Simulation summary

Task: estimate the r²SCAN result for monoclinic Cr$_{5}$Se$_{6}$S$_{2}$ (No. 12) (wavelength: 633, thickness: 10).
Answer: a* minus b* in the CIE L*a*b* colour space 4.6

Q: What does r²SCAN give for tetragonal Ba$_{4}$SnSb (No. 107)?
A: The a* minus b* in the CIE L*a*b* colour space is 7.1.

Task: estimate the r²SCAN result for Cr2Mn3Ga (P4/mmm).
Answer: a* minus b* in the CIE L*a*b* colour space 4.3

Task: estimate the r²SCAN result for tetragonal Sc$_{4}$GeSe$_{3}$ (No. 139).
Answer: a* minus b* in the CIE L*a*b* colour space -1.7

Task: estimate the r²SCAN result for rhombohedral Nb$_{2}$CuAl$_{3}$ (No. 166).
Answer: a* minus b* in the CIE L*a*b* colour space 3.8

Q: What does r²SCAN+rVV10 give for hexagonal Tm$_{10}$In$_{3}$Sb$_{3}$ (No. 189)?
A: The a* minus b* in the CIE L*a*b* colour space is -0.1.

Q: What does r²SCAN give for rhombohedral La$_{4}$Mg$_{3}$Al (No. 166)?
A: The a* minus b* in the CIE L*a*b* colour space is -2.0.

Task: estimate the r²SCAN+rVV10 result for monoclinic Sc$_{7}$Ga$_{2}$Te$_{2}$ (No. 12) (wavelength: 633, thickness: 10).
Answer: a* minus b* in the CIE L*a*b* colour space -5.3